Computed values

NSiTi (I4_1md, #109) (-0.8% biaxial strain in the (001) plane) was studied in DFT (PBE), where its lattice parameter a equals 4.205 Å, its c lattice constant equals 7.685 Å, its ρ_calc equals 4.397 g cm⁻³, its average nearest-neighbor distance equals 1.961 Å, its shortest N–neighbor distance in the first coordination shell equals 1.887 Å and its largest N–ligand distance in the first coordination shell equals 2.111 Å. C4Si3Sn (P-43m, #215) (+1.6% uniaxial strain along [111], other dimensions held) was studied in GW (G0W0 from PBE), where its calculated minimum vertical band gap equals 2.412 eV. Within PET-MAD-S 1.6+D3(BJ) (machine-learned potential), In2AlAs3 (P3m1) is found to have a V/N of 26 Å3/atom. Within SCAN, chalcopyrite Sb2SnZn (at 1 GPa) is found to have a calculated E_g of 0.0 eV. When Sb2SnZn (chalcopyrite, I-42d) at ambient pressure is measured, the band gap is 0.4 eV. LiAlS2 (P3m1) was studied in PET-MAD-S 1.6 (machine-learned potential), where its lowest zone-centre optic mode frequency (negative when imaginary) equals 91.26 cm^-1. α-H2Mg (P4_2/mnm, #136) was studied in DFT (LDA), where its calculated minimum vertical band gap equals 4.377 eV. FLi was studied in GW (G0W0 from LDA), where its calculated E_g equals 14.9 eV. In experiments on it, the band gap is 13.6 eV (NaCl structure). Within vdW-DF, Bi2MgO6Ti (R-3, #148) (+3% biaxial strain in the (0001) plane, other dimensions held) is found to have a strain energy of 18.31 meV/atom and a mean in-plane normal stress in the tension-positive convention of 6.876 GPa.